ScGe (space group Cmcm), (110) top surface, current along [001], single crystal with fully diffuse surfaces
functional: r2SCAN + a Boltzmann size-effect model
remark: not checked against measurements; its bulk resistivity comes from a calculation that missed its lab check
ρ(295 K) of a square wire, w = h = 5 nm: 20.5 micro-ohm cm
ρ(295 K) of a square wire, w = h = 10 nm: 15.7 micro-ohm cm
ρ(295 K) of a square wire, w = h = 20 nm: 13.3 micro-ohm cm

amorphous InGaZnO4 (cooled at 3 K/ps), O atom (bonded to 2 Ga and 2 Zn; 2.49 Å from the defect) at an O vacancy holding one H (charge -1; as H on metal; the missing O was bonded to 2 Ga and 1 Zn; nearest metals Ga at 1.6 Å, Zn at 1.7 Å, Ga at 2.1 Å, Ga at 3.1 Å and Zn at 3.5 Å)
functional: HSE06 on r2SCAN geometries
remark: such values missed their lab check; a learned potential made the glass; it may ionize in a larger cell; metals trap two of the electrons, and in HSE06 such forms are almost never as stable as charge +1
¹⁷O quadrupolar coupling constant C_Q: 3.71 MHz

TiCp(NMe2)3 adsorbed on α-cristobalite SiO2(101) with 4.9 single silanols per nm², molecularly adsorbed at 0.61 per nm²
functional: HSE06-D3//r2SCAN+rVV10
remark: the same calculation in r2SCAN+rVV10 missed its lab check
adsorbate binding energy Eb (more negative = stronger binding): -1.09 eV

aqueous etch step in which H2O, aided by ethylenediamine (en), breaks the Si-O bond of the SiO₂ model cluster Si(OH)₃-OSiH₃, plus 3 explicit H2O, etchant conc. 1 M, proceeding associatively
functional: LC-ωPBE-D3(BJ)/SMD//B3LYP-D4
remark: this method missed its lab check
Gibbs free energy of the reactant complex relative to the separated reactants at 25 °C: -2.5 kJ mol⁻¹
relative Gibbs free energy of TS1 (Si-O bond forming and 2 H transfers, 25 °C, separated reactants set to zero): 47.5 kJ mol⁻¹
Gibbs energy of the addition intermediate at 25 °C measured from the isolated reactants: 26.0 kJ mol⁻¹
Gibbs free energy change ΔG on going from the separated reactants to the second TS (Si–O scission) at 25 °C: 49.7 kJ mol⁻¹
product-complex free energy at 25 °C, referenced to the free reactants: 7.6 kJ mol⁻¹

an isolated pair of neutral Al and Rh atoms, lowest electronic state found, head-on collision, by centre-of-mass energy
functional: scalar-relativistic r2SCAN
remark: not checked against measurements
minimum internuclear distance at a collision energy of 1000 eV: 0.517 Å
minimum internuclear distance at a collision energy of 3000 eV: 0.348 Å

Ir₃Ta (space group Pm3̄m, #221), (111) coherent twin boundary
functional: RPBE on r2SCAN geometries
remark: not checked against measurements
planar fault energy: -5.8 mJ/m²

Ti(NH₂)I₃*-to-Ti(HI)(NH)I₂* step over the N/Ti-terminated TiN(100) facet
functional: RPBE//rev-vdW-DF2
ETS − EIS, with the adsorbed reactant as initial state: 2.44 eV

the reaction MoO(C2H5)Cl2* → MoO(C2H4)Cl2* + H* on Mo(110)
functional: rev-vdW-DF2
stretched C-H bond length in the TS geometry (bond breaking): 1.47 Å
absolute value of the transition-state imaginary frequency, frozen slab: 845 cm⁻¹
transition-state net Bader charge of the adsorbate: -2.30 e
zero-point vibrational energy correction to the forward reaction barrier: -0.18 eV

clean Cu(111), reaction Ru(EtCp)2 → C14H17Ru* + H* (by C-H scission; Ru(EtCp)2 = bis(ethylcyclopentadienyl)ruthenium) at a full inhibitor layer of trichloro(propyl)silane (bound by Si(nPr)Cl3 → SiC3H7Cl2* + Cl*; 2.0 per nm²), 1.48 nm² slab cell, gas phase at 10 Pa
functional: transition-state theory on rev-vdW-DF2//r2SCAN+rVV10
remark: not checked against measurements; an unconfirmed saddle; the inhibitors move aside, over an unknown barrier; with estimated vibrations
Arrhenius Ea of the reaction from the adsorbed state at 250 °C: 1.28 eV
common logarithm of the forward reaction rate coefficient (per second, from the adsorbed state) at 250 °C: 1.5
log10 kr (reverse reaction, kr in s⁻¹) at 250 °C: 11.8
lg of the reactive collision probability at the surface at 250 °C: -10.2

a-WO₃ with 4.1 OH/nm² (W native oxide model), reaction O-H* + Ru(dmpd)2 → O-Ru(dmpd)* + Hdmpd (Ru(dmpd)2 = bis(2,4-dimethylpentadienyl)ruthenium), simulation cell cross-section 1.46 nm²
functional: HSE06-D3(BJ)//r2SCAN+rVV10
remark: not checked against measurements; one patch of a glass that a learned potential made
reaction energy from the separated reactants to the adsorbed products: -1.41 eV
reaction energy between isolated reactants and isolated products: -0.38 eV
byproduct desorption energy, E_des: 1.03 eV

gas-phase dissociation SnCl3(OEt) → SnCl3 + OEt
functional: ωB97M-V//ωB97X-D3(BJ)
remark: not checked against measurements; a structure keeps a stray imaginary mode
BDE(0 K): 3.03 eV

Si–O bond cleavage in Si(OH)₃-OZr(OH)₃ (zirconium silicate cluster model) by HF with H₃O⁺ in aqueous solution, associative reaction path, 1 M etchant as a preformed complex, 3 added explicit waters
functional: ωB97M-V/SMD//B3LYP-D4
remark: this method missed its lab check; includes the metal's uptake of water; the metal may hold too few waters; forms with a further bridge, which can be much lower, were left out
electronic energy of the reactant complex relative to the isolated reactants: -174.1 kJ mol⁻¹
electronic energy of TS1 (Si–F bond formation) relative to the isolated reactants: -142.9 kJ mol⁻¹
electronic energy of INT1 (adduct) relative to the isolated reactants: -161.5 kJ mol⁻¹
Eel(TS2, 3 H transfers) − Eel(separated reactants): -122.6 kJ mol⁻¹
INT2 (adduct) electronic energy relative to infinitely separated reactants: -168.6 kJ mol⁻¹
electronic energy of the third transition state (Si–O bond breaking) with respect to the separated reactants: -143.0 kJ mol⁻¹

bond scission of adsorbed RuCl₂(CO)₃ that gives RuCl(CO)₃* and Cl* on ruthenium (0001)
functional: harmonic transition-state theory on rev-vdW-DF2
remark: this method missed its lab check on barriers; it probably has a faster way to split; further bonds break past the saddle
log₁₀ of the forward rate constant kf (s⁻¹) at 200 °C: 12.0
log₁₀ of the forward rate constant kf (s⁻¹) at 300 °C: 12.1
log₁₀ of the forward rate constant kf (s⁻¹) at 400 °C: 12.1
log10 kb (s⁻¹ per site, unit coverages) at 300 °C: 5.7
log10 of the reaction probability per gas-surface collision at 300 °C: 0.0

amorphous mixed oxide of indium, gallium and zinc in the atomic proportions 1:4:1, O atom (neighbours Ga at 1.91 Å (which has 5 O), Ga at 1.98 Å (6 O), In at 2.13 Å (5 O); 2.95 Å from the defect) at an O vacancy holding one H (charge -1; as H on metal; the missing O was bonded to 3 Ga; nearest metals Ga at 1.8 Å, Ga at 2.2 Å, Ga at 2.4 Å, Ga at 2.8 Å and Zn at 3.2 Å)
functional: r2SCAN
remark: such values missed their lab check; a learned potential made the glass; it may ionize in a larger cell; metals trap two of the electrons, and in HSE06 such forms are almost never as stable as charge +1
¹⁷O quadrupolar coupling constant C_Q: 4.61 MHz
η (EFG): 0.35

midpoint configuration between AbC AcB and AbC BaC in antiparallel-stacked bilayer PtSe₂, -2% in-plane biaxial strain, sites labeled bottom to top, uppercase for anions and lowercase for cations
functional: HSE06-D3(BJ) on r2SCAN+rVV10 geometries
remark: not checked against measurements; sensitive to the layer spacing, which this method didn't relax
E − E(AbC AcB): 41.22 meV per unit cell

the gas-phase dissociative electron attachment e⁻ + AlH(tBu) → AlH⁻ + tBu
functional: r2SCAN-D4//ωB97X-D3(BJ)
remark: not checked against measurements
0 K thermochemical limit for the reaction: 1.05 eV

gas-phase dissociative ionization e⁻ + SH(OMe) → SH⁺ + OCH3 + 2 e⁻
functional: r2SCAN-D4//ωB97X-D3(BJ)
remark: not checked against measurements
0 K thermochemical limit for the reaction: 12.67 eV

aqueous reaction Si(OH)₃-N(SiH₃)₂ + HF + CH3COOH (Si–N cleavage, silicon nitride cluster model), associative reaction path, 1 M etchant as a preformed complex, 3 added explicit waters
functional: ωB97M-V/SMD//B3LYP-D4
remark: this method missed its lab check; ωB97M-V's Si-N barriers are far below those from measured etch rates
Gibbs free energy barrier at 25 °C (largest rise from the reactants or any preceding minimum): 63.4 kJ mol⁻¹
log10 of the reaction rate per bond in 1/s from the Eyring equation at 25 °C with the preassociated etchant complex at 1 M: 1.7

argutite (GeO₂), substitutional As impurity at the Ge site (As_Ge), charge state +1, free-carrier scattering neglected, directionally averaged
functional: PBEsol (partly with r2SCAN force constants) + T-matrix and Boltzmann transport
remark: the same calculation in r2SCAN missed its lab check on dopants that give free carriers; the defect's scattering is probably a little low; the change in the bonds probably reaches beyond the atoms calculated
defect concentration giving ΔκL/κL,0 = −10% at 300 K: 3.2e+20 per cm³

Ge–Sn bond cleavage in GeF₃-SnH₃ (a cluster model of GeSn) by HF in aqueous solution, plus 3 explicit H2O, etchant conc. 1 M, proceeding associatively
functional: r2SCAN-D4/SMD//B3LYP-D4
remark: this method missed its lab check
Gibbs free energy of the reactant complex relative to the separated reactants at 25 °C: 31.0 kJ mol⁻¹
free-energy difference at 25 °C (first intermediate, an adduct, minus separated reactants): 26.9 kJ mol⁻¹
free energy of the second transition state (Ge–F bond formation and hydrogen transfer) with respect to the isolated reactants at 25 °C: 61.7 kJ mol⁻¹
G(INT2, adduct) − G(separated reactants) at 25 °C: 41.2 kJ mol⁻¹
relative Gibbs energy of TS3 (Ge-Sn scission, 25 °C, separated reactants = 0): 158.7 kJ mol⁻¹
Gibbs energy at 25 °C of the third reaction intermediate (bond broken, new group bonded to the center) minus that of the separated reactants: 145.3 kJ mol⁻¹

W (space group Im3̄m, #229), freestanding 0.45 nm thick membrane with (110) surface orientation, made, 2 ML thick
functional: r2SCAN
remark: this method missed its lab check on elements' work functions
work function: 4.61 eV

a free-standing (100) film of 7 cation layers cut from antipolar orthorhombic (Pbca) Hf0.5Zr0.5O2, indexed on a 10.0 × 5.2 × 5.1 Å cell, Hf and Zr in alternate planes, bare
functional: r2SCAN+rVV10
remark: not checked against measurements
effective CN in cation plane 1, counted from the surface of higher vacuum energy: 4.8
effective CN in cation plane 2, counted from the surface of higher vacuum energy: 6.4
effective CN in cation plane 3, counted from the surface of higher vacuum energy: 6.2
effective CN in cation plane 4, counted from the surface of higher vacuum energy: 6.8
effective CN in cation plane 5, counted from the surface of higher vacuum energy: 6.9
effective CN in cation plane 6, counted from the surface of higher vacuum energy: 6.8

Ar–Sc pair (neutral atoms, isolated), lowest state found, E(AB) − E(A) − E(B)
functional: scalar-relativistic PBE0
remark: not checked against measurements
interaction energy ΔE_int at 1.1 Å: 61.80 eV
interaction energy ΔE_int at 1.2 Å: 43.20 eV
interaction energy ΔE_int at 1.3 Å: 30.35 eV
interaction energy ΔE_int at 1.4 Å: 21.36 eV
interaction energy ΔE_int at 1.5 Å: 14.96 eV
interaction energy ΔE_int at 1.6 Å: 10.41 eV

aqueous-phase Si–O bond scission in the SiO₂ cluster model Si(OH)₂F-OSi(OH)₃ by HF in the presence of acetic acid, associative reaction path, 1 M etchant as a preformed complex, 3 added explicit waters
functional: PBE0-D3(BJ)/SMD//B3LYP-D4
remark: this method missed its lab check
Gibbs free energy barrier at 25 °C (largest rise from the reactants or any preceding minimum): 38.5 kJ mol⁻¹
log10 of the reaction rate per bond in 1/s from the Eyring equation at 25 °C with the preassociated etchant complex at 1 M: 6.1

3C polytype of SiC (F-43m) with tin substituting for 6.25% of the silicon at a dopant density of 3.0×10²¹ cm⁻³, periodic charge-neutral doping, pristine r2SCAN lattice constants, SOC not included
functional: r2SCAN
remark: the same calculation in HSE06 missed its lab check
theoretical ΔEg on doping (host-like band edges): 0.011 eV

2,2,6,6-tetramethyl-3,5-heptanedione (enol) adsorbed on Si(100)-(2×1), with one H on each dimer atom, molecularly adsorbed at 0.42 per nm²
functional: HSE06-D3//r2SCAN+rVV10
remark: not checked against measurements; at best metastable, as a reacted form is lower in r2SCAN+rVV10
adsorbate binding energy Eb (more negative = stronger binding): -0.61 eV

bare RuAl(110) following oxygen adsorption, 4.0 × 10¹⁴ cm⁻² O added, reaction O(g) → O(surface), 1.00 nm^2 surface supercell
functional: rev-vdW-DF2//r2SCAN+rVV10
remark: r2SCAN+rVV10 missed its lab check; r2SCAN+rVV10's magnetism here may be an artefact; this coverage is unstable against its neighbours, or a lower structure was missed
mean energy of reaction for building up this coverage from zero: -6.24 eV

Ba interstitial in hydrogenated amorphous silicon nitride (a-SiN:H, 20 at.% H), Fermi level in the centre of the gap
functional: DD-PBE0 on r2SCAN geometries
remark: not checked against measurements; the glass is a bond-switching model; no lower charge was tried
thermodynamically stable charge state: 0.00 e

Co–Ni pair (neutral atoms, isolated), collision: head-on, energy: CM frame, electronic state: lowest found
functional: scalar-relativistic LDA
remark: not checked against measurements
minimum internuclear distance at a collision energy of 1 eV: 1.487 Å
minimum internuclear distance at a collision energy of 3 eV: 1.430 Å
minimum internuclear distance at a collision energy of 10 eV: 1.306 Å
minimum internuclear distance at a collision energy of 30 eV: 1.138 Å
minimum internuclear distance at a collision energy of 100 eV: 0.926 Å
minimum internuclear distance at a collision energy of 300 eV: 0.719 Å

N(ads) on the Rh (111) facet, N coverage 10.6 atoms/nm² (6 per cell), most weakly bound adatom at its most stable site, the rest staying adsorbed
functional: rev-vdW-DF2
remark: metastable, as a structure with two adatoms bonded lies lower
frequency ν of the softest of the three localized N modes with the host held fixed: 456 cm⁻¹
frequency ν of the second stiffest of the three localized N modes with the host held fixed: 507 cm⁻¹
highest of the three vibrational frequencies of N (host atoms fixed): 549 cm⁻¹

t-phase HfO₂ (space group P42/nmc) with 3.12 cation% Gd and 3.12 cation% Ta, fully relaxed Hf₃₀GdTaO₆₄ supercell, one special quasi-random structure
functional: r2SCAN
remark: the same calculation in r2SCAN+rVV10 missed its lab check; the tetragonal cell is distorted, and is tetragonal only on average; the cell is held, and may deform if free; linear only in small fields
average clamped static dielectric constant: 57.7
minimum principal static dielectric constant (clamped, constant strain): 18.5
intermediate principal static dielectric constant at constant strain: 58.5
maximum principal value of the clamped static dielectric tensor (constant strain): 96.1

H-terminated Ge(001)-(2×1) except at the reaction site, reaction AsH3(g) → AsH2* + H* (dissociative adsorption) at the two atoms of one dimer (bare Ge and bare Ge), periodic surface cell, 2.56 nm²
functional: r2SCAN+rVV10
ZPE correction to the activation barrier, relative to the adsorbed state: -0.09 eV
zero-point energy correction to the transition-state energy relative to the separated reactants: -0.03 eV
ZPE shift of the initial-state adsorption energy (before reaction): 0.06 eV
ZPE(product) − ZPE(separated reactants): 0.04 eV